DFT results

[ωB97M-V//ωB97X-D3(BJ)] the gas-phase dissociative electron attachment e⁻ + ZnMe2(NH3) → ZnMe(NH3) + CH3⁻ (remark: not checked against measurements): thermochemical threshold energy at 0 K = 3.16 eV
[B2GP-PLYP-D3(BJ)//ωB97X-D3(BJ)] gas-phase dissociative electron attachment e⁻ + Si(allyl)Cl3 → SiCl3 + allyl⁻ (remark: not checked against measurements): thermochemical threshold energy at 0 K = 2.82 eV
[ωB97M-V/C-PCM//B3LYP-D4] the aqueous cleavage of the Si-N bond of Si(NH2)2(OH)-NHSiH3 (a cluster model of silicon nitride) by HF2⁻ with NH4⁺, 3 further explicit waters, etchant at 1 mol/L, its parts already together, associative path (remark: this method missed its lab check): Gibbs energy of the product complex relative to the separated reactants (25 °C) = -48.9 kJ/mol
[r²SCAN+rVV10] otherwise H-covered Si(110), gain peak (mostly the Si-H stretch of SiH bonded to three Si) in the infrared difference spectrum (after less before, reacting groups only, field normal to the surface, 20 cm-1 line width) of the step Cl* + H* → HCl(g) (at two bonded surface atoms (Ge-Cl and Ge-H)), 1.3 nm² cell (remark: not checked against measurements; this method's intensities are noisy on Si and Ge, and weak ones by twofold or more; the product may have lower forms): infrared intensity gained (per cell, as that of one line of the same height) = 26 km/mol
[hybrid DFT (HSE06)] alpha-SnO in #129, K interstitial defect (K_i) (remark: a lower state may be missing; this method missed its lab check): highest stable charge = 1 e, lowest stable charge = 0.00 e
[ωB97M-V//ωB97X-D3(BJ)] gaseous BF3(SMe2), name: (dimethyl sulfide)trifluoroboron: S 3p share of the orbital emptied by vertical ionization = 69 %, F 2p share of the orbital emptied by vertical ionization = 14 %, H 1s share of the orbital emptied by vertical ionization = 10 %, root-mean-square radius of the orbital emptied by vertical ionization = 1.7 Å
[r²SCAN+rVV10] SiO2 (amorphous, low density), one CH4 molecule, passing through a ring of 9 Si and 9 O at one periodic cell's bottleneck, centred 2.62 Å from the nearest atom of the undisturbed structure, closest contact 2.24 Å between H of the gas and O of the glass (remark: not checked against measurements; the glass is a bond-switching model): barrier to permeation (highest point of the easiest path through the glass, relative to the free gas) = 0.03 eV, barrier to diffusion (highest point of the easiest path through the glass, relative to the lowest site) = 0.31 eV, zero-point correction to the barrier to permeation = 0.07 eV
[ωB97M-V/C-PCM//B3LYP-D4] SiON wet-etch step in which F⁻ cleaves the Si-O bond of the model cluster Si(NH2)2(OH)-OSiH3 in water, extra explicit waters: 3, etchant: 1 M, mechanism: associative (remark: this method missed its lab check; the change with temperature is unreliable): log10 of the Eyring rate per bond in s⁻¹ (80 °C, 1 mol/L of etchant) = 1.4
[detailed balance with unit sticking on r²SCAN+rVV10//rev-vdW-DF2] CH3N(CH3)CH2C(CH3)O adsorbed on the Al-terminated θ-CuAl2(001) surface (remark: the same calculation in rev-vdW-DF2 missed its lab check on binding energies): log10 of the desorption rate constant in s⁻¹ (200 °C) = -13.0, log10 of the desorption rate constant in s⁻¹ (300 °C) = -7.2, log10 of the desorption rate constant in s⁻¹ (400 °C) = -3.2
[r²SCAN ΔSCF on r²SCAN+rVV10 geometries] bare C54-TiSi2(001), F atom (bonded to W, and to Ti of the surface; F-W 2.15 Å, F-surface Ti 1.94 Å) of intact adsorbed WF6, coverage 0.64 per nm² (remark: not checked against measurements; the thin slab distorts; the surface is metastable, as it has a lower form; at best metastable, as a reacted form is lower): core-level F 1s binding-energy shift (relative to F bonded to W in gaseous WF6, after adding the adsorbate-free surface's work function) = -5.07 eV, initial-state part of the F 1s shift (relative to F bonded to W in gaseous WF6, after adding the adsorbate-free surface's work function) = -2.39 eV, final-state (screening) part of the F 1s shift (relative to F bonded to W in gaseous WF6, after adding the adsorbate-free surface's work function) = -2.68 eV
[rev-vdW-DF2] AlH2Br on the Al-terminated (110) surface of Al3Ta: shortest bond from adsorbate Al to surface Al = 2.62 Å, shortest bond from adsorbate Al to surface Ta = 2.71 Å, shortest bond from adsorbate H to surface Al = 1.76 Å, Al-Br bond length within the adsorbate = 2.32 Å, Al-H bond length within the adsorbate = 1.77 Å
[DD-PBE0 on HSE06 geometries] InGaZnO4 in #10, W-vacancy pair (W_In–V_In), Ga and Zn ordered in rows, charge +2, spin 1, on the In site with 6 O at a mean 2.19 Å and the In site with 6 O at a mean 2.19 Å, about C2 symmetry, nucleus: W with 6 O at 1.80 to 2.07 Å, part of the defect, 5.2 Å from the atom with the most spin (remark: transition-metal guests' couplings missed their lab check; the PAW potential made test molecules' isotropic parts too large; the isotropic part lacks core polarization): isotropic ¹⁸³W hyperfine coupling a = 0.00 MHz